DFT results

| Compound | Symmetry | System | Theory | Result |
|---|---|---|---|---|
| cubic Al3 Sc1 | Pm-3m, No. 221 | iron on the scandium sublattice at an SISF on (111), rigid-body shift (1/3)[-1-12] | r2SCAN | local magnetic moment on Fe in the site adjacent to the fault plane 2.63 μ_B; magnetic moment of the iron atom at a site remote from the fault plane 2.70 μ_B |
| cubic As1 Ga1 | F-43m, No. 216 | Fe_Ga at the (111) CTB, rotational twin, charge state 0 | r2SCAN (VASP) | local magnetic moment on Fe in the site adjacent to the fault plane 3.57 μ_B; magnetic moment of the iron atom at a site remote from the fault plane 3.57 μ_B |
| tetragonal Al2 Cu1 | I4/mcm, No. 140 | Cu-site Fe (FeCu) | PBEsol on r2SCAN geometries | Fe magnetic moment 0.0 μ_B |
| hexagonal Si2 Ta1 | P6_222, No. 180 | iron on the tantalum sublattice at the (0001) stacking fault, rigid-body shift (1/6)[2-1-10] | r2SCAN | local magnetic moment on Fe in the site adjacent to the fault plane 2.31 μ_B; magnetic moment of the iron atom at a site remote from the fault plane 2.11 μ_B |